Computed values

Crystal  Symmetry  Method  Mean Cs Bader volume [Å^3]  Mean Rb Bader volume [Å^3]  Mean Au Bader volume [Å^3]  Mean Hg Bader volume [Å^3]
Au$_2$CsHg$_2$Rb  No. 164  r²SCAN  37.9  27.0  36.2  33.4